Computed values

Si0.5Ge0.5(100)-(2×1) with one H per dimer atom plus 13.1 additional O per nm², recoil ejection of SiO2(OH)2 from the surface, kick along the outward normal to the group SiO2(OH)2 as a whole with ligands that it shared with its neighbours, which has 1 O-Ge and 1 O-Si bonds to the surface and whose Si lies 1.80 Å below the highest atom, 1.22 nm² cell at 0 K
functional: r2SCAN molecular dynamics
remark: not checked against measurements
estimated residual outward kinetic energy of SiO(OH)2 after escape, for a recoil energy of 13.92 eV: 1.08 eV
estimated residual outward kinetic energy of SiO(OH)2 after escape, for a recoil energy of 14.69 eV: 1.47 eV